Task: estimate the HSE06 hybrid DFT result for Al3 V2 [C2/m] (remark: without LO-TO splitting).
Answer: maximum zone-center phonon frequency (no LO-TO splitting) 380 cm-1

Q: What does r2SCAN meta-GGA give for L12 PtNi3 [Pm-3m] (+1.5% biaxial strain in the (001) plane, other dimensions held) (remark: without LO-TO splitting)?
A: The maximum zone-center phonon frequency (no LO-TO splitting) is 236 cm-1.